DFT results

We ran ωB97M-V/SMD//B3LYP-D4 on the first transition state in the aqueous oxidation of the Ge-Si bond of GeH(SiH3)(OH)-SiH3 (a cluster model of SiGe) by HO2⁻ (3 further explicit waters, etchant at 1 mol/L, multistep oxidation; at this point: Si-O forms) (remark: the vibrations don't confirm a saddle) and found that its Wiberg bond index of the Ge–Si bond to the leaving group is 0.97, its net atomic charge of the germanium centre from intrinsic atomic orbitals is 0.48 e and its charge of the departing Si atom in the intrinsic atomic orbital basis is 0.43 e. We ran DFT (r2SCAN) on a Zn atom (bonded to 4 O; 3.69 Å from the defect) at an O vacancy (charge 0; the missing O was bonded to 2 Ga and 1 Zn; nearest metals Ga at 1.5 Å, Ga at 1.8 Å, Ga at 3.2 Å, Zn at 3.3 Å and Zn at 3.4 Å) in amorphous In-Ga-Zn-O (In:Ga:Zn = 1:1:2) (remark: such values missed their lab check; a learned potential made the glass; includes a lasting rearrangement of the glass) and found that its zinc-67 quadrupolar coupling C_Q is -18.0 MHz and its asymmetry η<sub>Q</sub> of the quadrupole coupling tensor is 0.37.